cubic Ga1 Ni1 Pt1 Rh1 [F-43m, #216] was studied in PET-OMat-S (machine-learned potential), where its lowest optical phonon at the zone centre (negative if imaginary) equals 123.8 cm⁻¹. Within GGA-PBEsol, orthorhombic Ba7 O2 Y3 [Cmmm, #65] is found to have a lowest optical phonon at the zone centre (negative if imaginary) of 38.43 cm⁻¹. Within HSE06+D3(BJ), borazine (BNH2) (pressure: 0.5 GPa) is found to have a lowest optical phonon at the zone centre (negative if imaginary) of 50.00 cm⁻¹. Within PET-MAD-S 1.6 (machine-learned potential), tetragonal Mo1 Pd4 [I4/mmm, #139] is found to have a lowest optical phonon at the zone centre (negative if imaginary) of 72.27 cm⁻¹. hexagonal Ge2 Si1 Ti6 [P-62m, #189] was studied in GGA-PBEsol, where its lowest optical phonon at the zone centre (negative if imaginary) equals 134.7 cm⁻¹. orthorhombic Co5 Fe3 [Cmmm, #65] was studied in MEAM (force field), where its lowest optical phonon at the zone centre (negative if imaginary) equals 78.34 cm⁻¹. C15 ZrCo2 [Fd-3m, #227] (+1.5% biaxial strain parallel to (001)) was studied in r²SCAN, where its lowest optical phonon at the zone centre (negative if imaginary) equals 109.4 cm⁻¹. Within MACE-MPA-0 (machine-learned potential), PbZrSn2O7 [P21/m] is found to have a lowest optical phonon at the zone centre (negative if imaginary) of 18.34 cm⁻¹.